Calculated properties

Compound, Space group, System, Theory, Remark, Formation energy [eV]
tetragonal AlPdMg₅, "P4/mmm, no. 123", "neutral Pd antisite on the Al site, 56-atom cell, μi = μi(pure element)", LDA, doubtful: it includes the strain energy of another functional's geometry, -1.17
monoclinic VAgK₂S₄, "C2/c, no. 15", "neutral S interstitial, 32-atom cell, μi = μi(pure element)", r2SCAN+SOC, doubtful: it includes the strain energy of another functional's geometry, 0.83
Pd2SnSe3, P-3, "neutral He interstitial, 36-atom cell, from the pure elements", PET-OMAD-S (machine-learned potential), -, 0.95
orthorhombic Al₂YLaO₆, "Imm2, no. 44", "neutral vacant Al site, 40-atom cell, μi = μi(pure element)", r2SCAN, -, 13.15
triclinic NbZnLaBaO₆, "P1, no. 1", "neutral vacant O site (site 1 of 6), 40-atom cell, μi = μi(pure element)", r2SCAN, -, 5.60
Fe3Co2Pt3Ni4, Pm, "neutral Ni vacancy (next to 2 Co, 4 Fe and 6 Ni), 24-atom cell, from the pure elements", LDA, doubtful: it includes the strain energy of another functional's geometry, 2.50
rhombohedral TlLiNa₂Cl₆, "R3, no. 146", "neutral vacant Tl site, 40-atom cell, μi = μi(pure element)", PBEsol, -, 5.48
monoclinic CoMnP₆, "C2/m, no. 12", "neutral P antisite on the Co site, 32-atom cell, μi = μi(pure element)", MACE-MPA-0 (machine-learned potential), -, 1.96